Simulation summary

| crystal | space group | functional | formation enthalpy [eV per atom] |
|---|---|---|---|
| Sr$_2$BiTaO$_6$ | #38 | r2SCAN meta-GGA | -2.6 |